1. orthorhombic ordered Hf0.5Zr1.5Ge (space group #42): r2SCAN V/N 20 Å³/atom